Computed values

1. α-cristobalite SiO$_{2}$(101) terminated by 4.9 non-geminal single silanol groups per nm², reaction O-H* + Hf(MeCp)2Me(OMe) → O-Hf(MeCp)2(OMe)* + CH4 (first ligand exchange), in-plane supercell area 1.63 nm²: rev-vdW-DF2//r2SCAN+rVV10 (remark: not checked against measurements) energy of adsorption before reaction, with negative values for bound states -1.04 eV, reaction energy ΔE, separated reactants → separated products -2.38 eV, energy change from the separated reactants to the separated products, at the energetically preferred site found -2.48 eV, ΔE$_{rxn}$ from the separated reactants to the adsorbed products, prior to desorption -2.38 eV, energy required to desorb the gaseous product 0.00 eV
2. hydrogen-passivated silicon (001) 2×1 surface having SB steps without rebonded edge atoms, reaction SiH4(g) + H* → SiH3* + H2(g) (exchange with a surface group; the molecule's Si atom gives one of its own H atoms to the leaving group, and takes the surface's) at a surface Si atom at a step's edge, in-plane supercell area 4.73 nm²: RPBE//r2SCAN+rVV10 (remark: not checked against measurements) energy of adsorption before reaction, with negative values for bound states 0.15 eV, reaction energy ΔE, separated reactants → separated products 0.32 eV, ΔE$_{rxn}$ from the separated reactants to the adsorbed products, prior to desorption 0.33 eV, energy required to desorb the gaseous product -0.01 eV